SiO2 on the polar faces of 4H-SiC, Si atom (bonded to 1 O at 1.64 Å, 2 C at 1.90 to 1.98 Å and 1 Si at 2.40 Å; 1.9 Å from the defect's centre; 0.6 Å into the 4H-SiC from the interface at the Si face (0001) of 4H-SiC) at a C vacancy (charge -2; 1.3 Å into the 4H-SiC from the interface at the Si face (0001) of 4H-SiC) in a stack
functional: HSE06 ΔSCF
remark: atoms' shifts narrowly missed their lab check; one small model of the interface; the frozen core made Si's shifts 12% too large in test molecules
Si 2p core-level shift relative to the same atom in the defect-free structure: -1.99 eV

SiO2 on Si0.5Ge0.5(001) strained to Si, Si atom (bonded to 3 O at 1.62 to 1.65 Å and 1 Si at 2.58 Å; 1.3 Å from the defect's centre; 1.2 Å into the amorphous SiO2 from the interface) at an O vacancy (charge 0; 0.7 Å into the amorphous SiO2 from the interface) in a stack
functional: PBEsol ΔSCF on HSE06 geometries
remark: atoms' shifts narrowly missed their lab check; one small model of the interface; the alloy is an ordered stand-in; the frozen core made Si's shifts 12% too large in test molecules
Si 2p core-level shift relative to the same atom in the defect-free structure: -0.95 eV
ΔE_B^initial(Si 2p) vs. the same atom without the defect: 0.01 eV
final-state (screening) contribution to the Si 2p binding energy shift relative to the same atom in the defect-free structure: -0.96 eV

(100)-oriented orthorhombic Hf0.5Zr0.5O2 on amorphous SiO2, Si atom (bonded to 4 O at 1.58 to 1.69 Å; 2.6 Å from the defect's centre; 0.9 Å into the amorphous SiO2 from the interface) at an O vacancy (charge +2; 0.4 Å into the orthorhombic Hf0.5Zr0.5O2 from the interface) in a stack
functional: HSE06 ΔSCF
remark: atoms' shifts narrowly missed their lab check; one small model of the interface; the alloy is an ordered stand-in; the frozen core made Si's shifts 12% too large in test molecules
core-level shift (CLS) of Si 2p from its mean binding energy inside the pristine (defect-free) amorphous SiO2: 0.73 eV

elemental silicon, selenium–nickel defect pair (Se_Si–Ni_i), charge 0, atom: Si with 3 Si at 2.33 to 2.35 Å and 1 Se at 2.48 Å, 2.5 Å from the defect
functional: PBEsol ΔSCF on r²SCAN geometries
remark: such values missed their lab check; one k-point can split like atoms by about 0.3 eV; the frozen core may make Si's shifts 10 to 20% too large
Si 2p core-level shift (CLS) referenced to the ideal bulk crystal: 0.30 eV